Simulation summary

At the mBEEF level, a neutral Vac_Se center (site 1 of 2) in Sc₄GeSe₃ (#139) (32-atom supercell, referenced to the pure elements) (remark: doubtful: it includes the strain energy of another functional's geometry) shows an energy of formation of 3.85 eV.